formula  system  functional  remark  result
zinc-blende gallium monophosphide  (Si_Ga–Si_Ga) defect complex, charge +1, spin 1/2, about C2v symmetry, nucleus: Ga with 4 P at 2.35 to 2.37 Å, 7.66 Å from the atom with the most spin, mean of 2 alike  HSE06 hybrid DFT  rough, as it's sensitive to the k-mesh; the isotropic part lacks core polarization  principal value of A(⁶⁹Ga) closest to zero 82.0 MHz; ⁶⁹Ga principal hyperfine coupling constant (second largest in magnitude) 83.1 MHz; largest-magnitude principal value of the ⁶⁹Ga hyperfine tensor 90.1 MHz
ZrO2(-111) (monoclinic, hydroxylated, bridging OH at 4.5 nm⁻²)  N atom (in C7H10NZr; bonded to 2 C and Zr, and to Zr of the surface) of the adsorbed product of the step O-Zr(C5H5)(NMe2)2* → O-Zr(C5H5)(NMeCH2)* + HNMe2 (earlier: ZrCp(NMe2)3 binds at O-H and loses NMe2 as HNMe2), coverage 0.75 per nm²  HSE06 ΔSCF on r²SCAN+rVV10 geometries  its lab check passed, but had no case like this; the product may have lower forms  N 1s binding energy (referenced to the vacuum level of the adsorbate-free surface, calibrated to one measured line) 402.30 eV